First-principles data

SnZnSe2 in P63mc, sheet, 2 layers by r²SCAN-L (remark: doubtful) -> ionization potential 6.26 eV
CsCNSe(010) slab in Pnma, d$_{slab}$ = 15.9 Å by HSE12 -> ionization potential 5.92 eV
RhTeCl, freestanding sheet by DFT-r2SCAN -> ionization potential 5.75 eV
In$_{5}$P$_{2}$As$_{3}$(100) slab in I$\bar{4}$m2, d$_{slab}$ = 6.4 Å by MVS -> ionization potential 5.51 eV
CaV3O8 in C2/m, (110) surface, 4.7 Å film by DFT-PBEsol -> ionization potential 5.74 eV
AgH$_{3}$NBr(010) slab in P2$_{1}$/m, d$_{slab}$ = 14.8 Å by DFT-HSE06 -> ionization potential 6.04 eV
InCrS$_{3}$, neutral chromium-on-indium antisite defect (Cr$_{In}$) in a sheet, 20 atoms per supercell by DFT-r2SCAN (remark: doubtful) -> ionization potential 6.45 eV
LiBeAs(11$\bar{2}$0) slab in P6$_{3}$mc, d$_{slab}$ = 7.7 Å by EV93 -> ionization potential 3.62 eV
Ba$_{2}$Cu$_{2}$Cd$_{2}$S$_{5}$(100) slab in C2/m, d$_{slab}$ = 19.9 Å by BEEF-vdW -> ionization potential 3.96 eV
In$_{4}$AlAs$_{5}$(100) slab in I$\bar{4}$, d$_{slab}$ = 19.0 Å by N12-SX -> ionization potential 4.80 eV
BaTiSe$_{3}$(11$\bar{2}$0) slab in P3m1, d$_{slab}$ = 6.8 Å by MS2 -> ionization potential 5.10 eV
Cd2Zn3S4Se in Imm2, (100) surface, 5.9 Å film by HISS -> ionization potential 6.68 eV
In2Ga3P4As in Cm, (010) surface, 8.0 Å film by MS-PBEl -> ionization potential 5.23 eV
Rb2CaZn2S4 in C2/m, (010) surface, 7.9 Å film by DFT-r2SCAN -> ionization potential 4.36 eV
NbSe$_{2}$Cl$_{2}$ in P$\bar{1}$, freestanding sheet, 2 ML by rev-vdW-DF2 -> ionization potential 5.37 eV
BaSrAgBi(110) slab in F$\bar{4}$3m, d$_{slab}$ = 5.7 Å by DFT-HSE06 -> ionization potential 2.86 eV
MgCuAs(11$\bar{2}$0) slab in P3m1, d$_{slab}$ = 8.2 Å by DFT (LDA) -> ionization potential 4.27 eV
AgAt(110) slab in F$\bar{4}$3m, d$_{slab}$ = 9.4 Å by DFT-r2SCAN -> ionization potential 5.62 eV
Cd$_{3}$ZnS$_{2}$Te$_{2}$(11$\bar{2}$0) slab in P3m1, d$_{slab}$ = 8.5 Å by DFT-r2SCAN -> ionization potential 5.84 eV
In$_{2}$Al$_{3}$P$_{3}$As$_{2}$(010) slab in Cm, d$_{slab}$ = 8.1 Å by DFT-r2SCAN -> ionization potential 5.64 eV
LaSO(110) slab in Cmce, d$_{slab}$ = 10.7 Å by DFT-PBEsol -> ionization potential 3.54 eV
KBrF$_{6}$(11$\bar{2}$0) slab in R$\bar{3}$m, d$_{slab}$ = 7.7 Å by HISS+SOC -> ionization potential 9.56 eV
NaAuI$_{3}$(100) slab in C2/m, d$_{slab}$ = 11.0 Å by rVV10 -> ionization potential 5.76 eV
CrSCl in P3m1, freestanding sheet, 3 ML by r²SCAN+rVV10 (remark: doubtful) -> ionization potential 7.02 eV